| Formula | Symmetry | Theory | Result |
|---|---|---|---|
| SbF3 | R3m | r2SCAN+rVV10 | computed direct band gap 6.04 eV |
| thallium mercury oxide Tl2HgO2 | C2/m | DFT-HSE06 | computed direct band gap 2.34 eV |
| KMn4AsSe3 | Pm | DFT-HSE06 | computed direct band gap 1.60 eV; mass density 3.63 g cm⁻³ |
| cesium potassium sulfide CsKS3 | Cmc21 | DFT-HSE06 | computed direct band gap 2.39 eV |
| TiCl2F | Immm | r2SCAN+U | computed direct band gap 1.93 eV |
| sodium beryllium aluminum phosphide NaBeAlP2 | P3m1 | DFT-HSE06 | computed direct band gap 3.45 eV; mass density 2.24 g cm⁻³; formation energy ΔE_cp relative to the most competing phases 10 meV per atom |
| AgFeS2 | P-4m2 | r2SCAN+rVV10 | computed direct band gap 0.76 eV |
| barium bismuth copper telluride BaBiCuTe3 | Cmcm | DFT-HSE06 | computed direct band gap 1.53 eV |
| Pt4S3Br2 | I-4m2 | HSE06+D3 | computed direct band gap 2.17 eV; mass density 9.44 g cm⁻³; formation energy ΔE_cp relative to the most competing phases 4 meV per atom |
| Th3Pt3Bi4 | I-43d | DFT-PBE | computed direct band gap 0.65 eV |
| AlAsO4 | C2221 | DFT-HSE06 | computed direct band gap 6.23 eV |
| lead gold fluoride PbAu2F8 | I422 | DFT-HSE06 | computed direct band gap 4.35 eV; computed SOC-corrected band gap 3.89 eV; mass density 6.47 g cm⁻³; formation energy ΔE_cp relative to the most competing phases -59 meV per atom |